Simulation summary

Crystal  Symmetry  System  Functional  Result  experiment
rhombohedral In6WO12 (indium tungsten oxide)  R-3, rhombohedral  -3.6% strain along [0001], no Poisson relaxation  r²SCAN  average nearest-neighbor distance ⟨dNN⟩ 2.011 Å; smallest first-neighbour distance of indium 2.068 Å; longest In bond length in the first coordination shell 2.277 Å  -
rhombohedral Ga2Al3P3As2  R3m, rhombohedral  -  SevenNet-l3i5 (machine-learned potential)  V/N 22 Å^3/atom  -
Mg2GeS4  I-42m  -  vdW-DF-cx  me* 0.78 mₑ  -
tetragonal Ca4AsTe2Cl  I4/mmm, tetragonal  -  PBEsol  V/N 29 Å^3/atom  -
trigonal In3PSb2  P3m1, trigonal  -  LDA  Debye temperature derived from elastic moduli 220.7 K  -
monoclinic ordered Sc0.5Al0.5N  C2/m, monoclinic  -  r²SCAN  formation energy per atom -1.7 eV atom⁻¹  -
hexagonal V4AgCuC2 (vanadium silver copper carbide)  P-6m2, hexagonal  -  PET-MAD-S 1.6 (machine-learned potential)  c44 51.03 GPa; VRH Poisson's ratio 0.304; vL (polycrystal) 6.025 km/s; polycrystalline shear wave velocity 3.198 km/s; Debye temperature derived from elastic moduli 467.1 K  -
CaPb2MoO6  C2/m  -  MS-PBEl  me* 0.85 mₑ  -
In2AlGaP3As  Cm  -1% biaxial strain in the (010) plane  DD-r2SCANH  theoretical bandgap 1.9 eV  -
orthorhombic Sr2CuO3 (strontium copper oxide)  Immm, orthorhombic  uniaxial strain ε = -2% along [001]  PET-MAD-S 1.6 (machine-learned potential)  strain energy 3.148 meV atom⁻¹; axial stress under uniaxial loading (tensile positive) -3.589 GPa  -
orthorhombic CoPt3Si8 (cobalt platinum silicide)  Cmmm, orthorhombic  -  PET-OMat-S (machine-learned potential)  V/N 15 Å^3/atom  -
rhombohedral LaGaO3  -  uniaxial strain ε = -3% along [0001]  DD-RSH-CAM  theoretical bandgap 6.6 eV  unstrained LaGaO3 (orthorhombic perovskite, Pnma): band gap = 4.4 eV